DFT results

InP in P6₃mc, I3 stacking fault, also called T2, on the (0001) plane, periodic images 55 Å apart by r2SCAN meta-GGA (remark: not checked against measurements; a shift away from the gap comes only from the repetition) → computed BGN 0.011 eV, ΔE_VBM (E_VBM minus that of the perfect crystal) -0.003 eV, CBM shift relative to the perfect crystal -0.014 eV
GaP in P6₃mc, intrinsic I_2 fault on the (0001) plane, periodic images 51 Å apart by r2SCAN meta-GGA (remark: not checked against measurements; a shift away from the gap comes only from the repetition) → computed BGN -0.012 eV, ΔE_VBM (E_VBM minus that of the perfect crystal) -0.008 eV, CBM shift relative to the perfect crystal 0.005 eV
AlAs in F4̄3m, (110) APB with an in-plane rigid-body translation, after in-plane rigid-body translation from the ideal structure, repeat period 30 Å by r2SCAN meta-GGA (remark: not checked against measurements; a shift away from the gap comes only from the repetition) → computed BGN 0.183 eV, ΔE_VBM (E_VBM minus that of the perfect crystal) 0.209 eV, CBM shift relative to the perfect crystal 0.026 eV
SiC in P6₃mc, IDB*-type inversion domain boundary on the (112̄0) plane, periodic images 29 Å apart by r2SCAN meta-GGA (remark: not checked against measurements; a shift away from the gap comes only from the repetition) → computed BGN -0.018 eV, ΔE_VBM (E_VBM minus that of the perfect crystal) 0.018 eV, CBM shift relative to the perfect crystal 0.036 eV
ZnO in P6₃mc, IDB*-type inversion domain boundary on the (101̄0) plane, ε_zz = −3% (z ∥ plane normal), enthalpy at the corresponding fixed σ_zz, repeat distance 30 Å by r2SCAN meta-GGA (remark: not checked against measurements; a shift away from the gap comes only from the repetition) → computed BGN -0.010 eV, ΔE_VBM (E_VBM minus that of the perfect crystal) 0.003 eV, CBM shift relative to the perfect crystal 0.013 eV
AlSb in F-43m, coherent twin boundary on (111), a rotation twin, under 3% tensile strain along the plane's normal, counting the work against that constant stress, repeated every 36 Å by TASK on r2SCAN geometries (remark: not checked against measurements; a shift away from the gap comes only from the repetition) → computed BGN -0.016 eV, ΔE_VBM (E_VBM minus that of the perfect crystal) 0.010 eV, CBM shift relative to the perfect crystal 0.026 eV